Simulation summary

compound; symmetry; case; theory; remark; substitution energy [eV]
orthorhombic Ce2 Si7; Cmmm, orthorhombic; In at the Si position (InSi) (4-fold site), 1-in-28 replacement; PET-OMat-S (machine-learned potential); -; 1.1
TiAl3-type Pd3In; -; Cu at the In position (CuIn), 1-in-8 replacement; r2SCAN meta-GGA; doubtful; 2.0
tetragonal Mg1 O4 V2; I4_1/amd, tetragonal; Bi at the Mg position (Bi(Mg)), 1-in-4 replacement; rVV10; "not the ground state; doubtful: it includes the strain energy of another functional's geometry"; 5.5
As2Se3; C2/m; Co substituting for As (3-fold site), 1 in 12; MACE-MPA-0 (machine-learned potential); doubtful: it includes the strain energy of another functional's geometry; 0.2
trigonal S2 Se1 Y3; P-3m1, trigonal; Hf at the Y position (HfY) (next to 6 S), 1-in-12 replacement; DFT-LDA; -; 2.0
tetragonal Mo1 Ta1; I4/mmm, tetragonal; Nb at the Ta position (NbTa) (8-fold site), 1-in-16 replacement; OFR2; doubtful: it includes the strain energy of another functional's geometry; 0.1
monoclinic Mo3 Nb1 S3 Se5; Cm, monoclinic; Bi at the S position (BiS) (next to 2 Mo and 1 Nb), 1-in-6 replacement; DFT-LDA; doubtful: it includes the strain energy of another functional's geometry; 2.6
Zr3Nb2Sn3; P63/mcm; In substituting for Sn, 1 in 12; PET-OMat-S (machine-learned potential); -; 0.6
chalcopyrite CuBSe2; -; P at the Cu position (PCu), 1-in-8 replacement; DFT-LDA; doubtful: it includes the strain energy of another functional's geometry; 2.8
Mg2AuAg; Fm-3m; Pd substituting for Au, 1 in 16; r2SCAN+D3(BJ); doubtful; -0.1
hexagonal Ba1 Ge2 Rh3; P6/mmm, hexagonal; Al at the Ge position (AlGe), 1-in-12 replacement; DFT (PBEsol); -; 0.0
orthorhombic Li1 O6 Sc1 Ti2; Pmc2_1, orthorhombic; Mg at the Li position (MgLi), 1-in-4 replacement; PET-OMat-S (machine-learned potential); -; -0.4
orthorhombic As6 Ga1 In6 P1; Imm2, orthorhombic; Sn at the In position (SnIn) (site 4 of 6), 1-in-12 replacement; MACE-MPA-0 (machine-learned potential); -; 0.8
triclinic Lu4 O12 Zr3; P-1, triclinic; Sc at the Zr position (ScZr) (site 2 of 2), 1-in-6 replacement; HSE06 hybrid DFT; doubtful: it includes the strain energy of another functional's geometry; 3.3
trigonal F6 Ga1 Sn1 Tl1; P3, trigonal; Pb at the Sn position (PbSn), 1-in-6 replacement; DFT (PBEsol); -; -0.3
hexagonal zinc telluride; P6_3mc, hexagonal; Sn at the Te position (SnTe), 1-in-18 replacement; r2SCAN meta-GGA; doubtful; 3.0
Au5Sn; R32; Nb substituting for Au (next to 10 Au and 2 Sn), 1 in 20; vdW-DF-cx; doubtful: it includes the strain energy of another functional's geometry; 0.3
trigonal Ru1 Ta2; P-3m1, trigonal; Os at the Ru position (OsRu), 1-in-12 replacement; r2SCAN+SOC; doubtful: it includes the strain energy of another functional's geometry; -0.1
monoclinic Ge1 La6 S2 Te3; C2/m, monoclinic; P at the Te position (PTe) (site 2 of 2), 1-in-9 replacement; DFT-LDA; doubtful: it includes the strain energy of another functional's geometry; 0.4
tetragonal Ge1 Ni1 Pd1; P4/nmm, tetragonal; Pb at the Ni position (PbNi), 1-in-8 replacement; OFR2; doubtful: it includes the strain energy of another functional's geometry; 4.4
tetragonal Ac1 O1 P1 Zn1; P4/nmm, tetragonal; S at the P position (SP), 1-in-8 replacement; r2SCAN meta-GGA; doubtful; -0.4
AuAl; P-31m; Sn substituting for Al, 1 in 18; DFT (PBEsol); -; 1.0
cubic Fe1 Ga1 Ir1 Ti1; F-43m, cubic; Pd at the Ir position (PdIr), 1-in-8 replacement; DFT-LDA; doubtful: it includes the strain energy of another functional's geometry; 0.9
chalcostibite copper antimony disulphide; -; Cr at the Cu position (CrCu), 1-in-8 replacement; r2SCAN+rVV10; doubtful: it includes the strain energy of another functional's geometry; 0.2
rock-salt indium(III) nitride; Fm-3m, cubic; Bi at the In position (BiIn), 1-in-16 replacement; DFT (PBEsol); -; 1.3
trigonal Al1 Te2 Zr6; P31m, trigonal; Br at the Te position (BrTe), 1-in-6 replacement; r2SCAN meta-GGA; -; 1.8
CV2; P-3m1; Fe substituting for V, 1 in 18; r2SCAN+rVV10; -; 1.8
rhombohedral Al3 B2 Ga3 P8; R3m, rhombohedral; As at the P position (AsP) (site 1 of 8), 1-in-24 replacement; SCAN+rVV10; doubtful: it includes the strain energy of another functional's geometry; 0.1
WP2; Cmc21; Cr substituting for W, 1 in 12; HSE06 hybrid DFT; doubtful: it includes the strain energy of another functional's geometry; 1.1
copper(II) molybdate-III; P-1, triclinic; Li at the Mo position (LiMo), 1-in-4 replacement; vdW-DF2; "not the ground state; doubtful: it includes the strain energy of another functional's geometry"; 7.8
rhombohedral Ge4 Pd1 Pt1; R-3m, rhombohedral; Ag at the Pt position (AgPt), 1-in-4 replacement; N12; -; 2.0
rhombohedral In2 N7 Sc3 Y2; R3m, rhombohedral; Lu at the Sc position (LuSc) (site 3 of 3), 1-in-9 replacement; DFT (PBEsol); doubtful: it relaxed to a cell whose proportions differ from the given one's by over 8%; 0.2